With HSE06 with spin–orbit coupling, we obtain for LiBeP (space group P4/nmm, tetragonal) a Seebeck coefficient α at 900 K without doping of -35 μV K⁻¹.

Calculations on TeS (space group P1) with HSE06 with spin–orbit coupling yield a S (undoped, second-best conducting axis, 600 K) of 127 μV K⁻¹, a S (undoped, second-best conducting axis, 900 K) of 107 μV K⁻¹ and a S (undoped, third-best conducting axis, 600 K) of -194 μV K⁻¹.

With r2SCAN with spin–orbit coupling, we obtain for LaTe3 (space group Cmcm) (remark: The undoped crystal's own electrons and holes change the coefficient by 10 μV/K or more up to 10²¹ per cm³ at 300 K, up to 10²¹ at 600 K and up to 10²¹ at 900 K, and the second set's often at heavier doping and lower temperature too. Those values, of which some even have their sign reversed, hang on the overlap, and on giving electrons and holes the same relaxation time. r2SCAN can close a real gap. HSE06 gives these bands no gap) a Seebeck coefficient α at 900 K without doping of -6 μV K⁻¹.

Calculations on Cd4OS3 (space group Pmn2_1, orthorhombic) with HSE06 with spin–orbit coupling yield a Seebeck coefficient α at 900 K without doping of -796 μV K⁻¹.

With HSE06 with spin–orbit coupling, we obtain for LiBaGe2 (space group Pnma, orthorhombic) a Seebeck coefficient α at 600 K without doping of 2 μV K⁻¹.

With HSE06 with spin–orbit coupling, we obtain for BaPd2S4 (space group P2_1/m, monoclinic) a thermopower S (undoped, best-conducting direction, 900 K) of -541 μV K⁻¹, a S (undoped, second-best conducting axis, 900 K) of -476 μV K⁻¹ and a S (undoped, third-best conducting axis, 900 K) of -351 μV K⁻¹.

Calculations on Bi4Te5S (space group Cm) with HSE06 with spin–orbit coupling yield a thermopower S (undoped, best-conducting direction, 900 K) of -20 μV K⁻¹ and a S (undoped, second-best conducting axis, 900 K) of -36 μV K⁻¹.

Calculations on BaIrIn4 (space group Pmma, orthorhombic) with HSE06 with spin–orbit coupling yield a Seebeck coefficient α at 300 K without doping of 4 μV K⁻¹ and a Seebeck coefficient α at 600 K without doping of 9 μV K⁻¹.

Calculations on Sr3In5 (space group Cmcm) with HSE06 with spin–orbit coupling yield a Sb (undoped, 600 K) of 7 μV K⁻¹.

Calculations on LaI3 (space group Cmcm, orthorhombic) with r2SCAN with spin–orbit coupling yield a Seebeck coefficient α at 900 K without doping of 751 μV K⁻¹.

With r2SCAN with spin–orbit coupling, we obtain for WSeS (space group P-3m1) (remark: The undoped crystal's own electrons and holes change the coefficient by 10 μV/K or more up to 10¹⁸ per cm³ at 600 K and up to 10¹⁹ at 900 K, and the second set's often at heavier doping and lower temperature too. Those values hang on the gap, and on giving electrons and holes the same relaxation time. r2SCAN usually makes a gap too narrow. HSE06 gives these bands a gap of 0.96 eV) a thermoelectric power of the undoped crystal parallel to the c axis at 600 K of 827 μV K⁻¹ and a thermoelectric power of the undoped crystal parallel to the c axis at 900 K of 530 μV K⁻¹.

Calculations on HfNI (space group R-3m, rhombohedral) with HSE06 with spin–orbit coupling yield an intrinsic Seebeck coefficient along the a axis at 600 K of 241 μV K⁻¹ and a thermoelectric power of the undoped crystal parallel to the c axis at 600 K of 735 μV K⁻¹.

With HSE06 with spin–orbit coupling, we obtain for Ti3AlC2 MAX phase a thermoelectric power of the undoped crystal parallel to the c axis at 300 K of -6 μV K⁻¹, a thermoelectric power of the undoped crystal parallel to the c axis at 600 K of -11 μV K⁻¹ and a thermoelectric power of the undoped crystal parallel to the c axis at 900 K of -17 μV K⁻¹.

With HSE06 with spin–orbit coupling, we obtain for CaRhIn4 (space group Pmma, orthorhombic) an intrinsic Seebeck coefficient along the a axis at 600 K of 1 μV K⁻¹, an intrinsic Seebeck coefficient along the a axis at 900 K of 2 μV K⁻¹, a Sb (undoped, 600 K) of 4 μV K⁻¹ and a Sb (undoped, 900 K) of 6 μV K⁻¹.

With HSE06 with spin–orbit coupling, we obtain for BiAsSe3 (space group P2_1/m, monoclinic) a thermopower S (undoped, best-conducting direction, 600 K) of -12 μV K⁻¹ and a thermopower S (undoped, best-conducting direction, 900 K) of 33 μV K⁻¹.

With r2SCAN with spin–orbit coupling, we obtain for BaSrBi2O6 (space group P21) (remark: The undoped crystal's own electrons and holes change the coefficient by 10 μV/K or more up to 10¹⁸ per cm³ at 600 K and up to 10¹⁹ at 900 K, and the second set's often at heavier doping and lower temperature too. Those values, of which some even have their sign reversed, hang on the gap, and on giving electrons and holes the same relaxation time. r2SCAN usually makes a gap too narrow. HSE06 gives these bands a gap of 1.01 eV) a S (undoped, third-best conducting axis, 300 K) of -885 μV K⁻¹.

With r2SCAN with spin–orbit coupling, we obtain for orthorhombic SiP2 (space group Pbam, orthorhombic) a Seebeck coefficient α at 600 K without doping of -703 μV K⁻¹.

With r2SCAN with spin–orbit coupling, we obtain for Ba2Ca2BiPO (space group I4mm, tetragonal) (remark: The undoped crystal's own electrons and holes change the coefficient by 10 μV/K or more up to 10¹⁸ per cm³ at 300 K, up to 10¹⁹ at 600 K and up to 10¹⁹ at 900 K, and the second set's often at heavier doping and lower temperature too. Those values hang on the gap, and on giving electrons and holes the same relaxation time. r2SCAN usually makes a gap too narrow. HSE06 gives these bands a gap of 0.37 eV) a Seebeck coefficient α at 300 K without doping of -18 μV K⁻¹.

With HSE06 with spin–orbit coupling, we obtain for SrAgSeF (space group P4/nmm, tetragonal) a Seebeck coefficient α at 900 K without doping of -618 μV K⁻¹.

Calculations on AsTeSe3 (space group P2_1/m, monoclinic) with HSE06 with spin–orbit coupling yield a S (undoped, second-best conducting axis, 300 K) of 0 μV K⁻¹, a S (undoped, second-best conducting axis, 600 K) of -1 μV K⁻¹ and a S (undoped, second-best conducting axis, 900 K) of 0 μV K⁻¹.

Calculations on W7MoSe16 (space group P-6m2, hexagonal) with r2SCAN with spin–orbit coupling (remark: The undoped crystal's own electrons and holes change the coefficient by 10 μV/K or more up to 10¹⁸ per cm³ at 900 K, and the second set's often at heavier doping and lower temperature too. Those values hang on the gap, and on giving electrons and holes the same relaxation time. r2SCAN usually makes a gap too narrow. HSE06 gives these bands a gap of 1.40 eV) yield an intrinsic Seebeck coefficient along the a axis at 600 K of 10 μV K⁻¹, an intrinsic Seebeck coefficient along the a axis at 900 K of 1 μV K⁻¹ and a thermoelectric power of the undoped crystal parallel to the c axis at 900 K of -252 μV K⁻¹.

Calculations on Au7P10I (space group P-31m, trigonal) with HSE06 with spin–orbit coupling yield an intrinsic Seebeck coefficient along the a axis at 600 K of 12 μV K⁻¹.

With r2SCAN with spin–orbit coupling, we obtain for Cd5OS4 (space group I-4m2, tetragonal) (remark: The undoped crystal's own electrons and holes change the coefficient by 10 μV/K or more up to 10¹⁸ per cm³ at 900 K, and the second set's often at heavier doping and lower temperature too. Those values hang on the gap, and on giving electrons and holes the same relaxation time. r2SCAN usually makes a gap too narrow. HSE06 gives these bands a gap of 1.73 eV) a Seebeck coefficient α at 600 K without doping of -786 μV K⁻¹.

With r2SCAN with spin–orbit coupling, we obtain for Na2PtO3 (space group Fddd, orthorhombic) a Seebeck coefficient α at 900 K without doping of -640 μV K⁻¹.